{"compound": "scheelite-type BaWO4", "space_group": "I41/a", "system": "(001) surface", "method": "the study of adsorption in HSE06 (starting from r²SCAN's structures)", "E_ads of H2O (HSE06) [eV]": -0.62}
{"compound": "NbCoO4(001) slab", "space_group": "C2/m, No. 12", "method": "the study of adsorption in HSE06 (starting from r²SCAN's structures)", "E_ads of H2O (HSE06) [eV]": -1.00, "E_ads of NH3 (HSE06) [eV]": -1.41, "E_ads(H2O) − E_ads(NH3) (HSE06) [eV]": 0.40}
{"compound": "Ca2Nb2O7 (calcium pyroniobate)", "space_group": "P21/c, No. 14", "system": "(010) surface", "method": "the study of adsorption in HSE06 (starting from r²SCAN's structures)", "E_ads of H2O (HSE06) [eV]": -0.98}
{"compound": "mcbirneyite (copper(II) orthovanadate)", "system": "(011) surface", "method": "the study of adsorption in HSE06 (starting from r²SCAN's structures)", "E_ads of H2O (HSE06) [eV]": -0.68}